First-principles data

Formula; Symmetry; Case; Theory; Atomic volume [Å³ per atom]
CuAuSb; P4/nmm; -; LDA; 19.3
trigonal MgB2Br8; No. 164; at 2 gigapascals; PET-OMat-S+D3(BJ) (machine-learned potential); 24.6